Computed values

Pb4GeSe2Te3 [I4mm] | r2SCAN+rVV10 | heat of formation: -0.43 eV/atom
CaZrTi2O7 (calcium zirconium titanium oxide) [C2] | r²SCAN | heat of formation: -3.49 eV/atom [measured: CaZrTi2O7 (zirconolite, C2/c): formation enthalpy -3713.8 kJ/mol (298.15 K, oxide melt solution calorimetry)]